DFT results

compound; symmetry; system; theory; electron affinity (EA) [eV]
PdBiSe (palladium bismuth selenide); P2₁3, no. 198; (001) slab, 6.4 Å thick film; MGGAC; 4.46
Na2AgAsS4; I-4; (100) surface, 10.5 Å film; r²SCAN; 4.00
(100) InGa₄P₂As₃ surface; I4̄m2, no. 119; 4.0 Å thick film; HSE06; 3.49
TiSn₂S₆ (titanium tin sulfide); P3̄1m, no. 162; ultrathin sheet, 1-layer-thick film; r2SCAN+D3(BJ); 6.22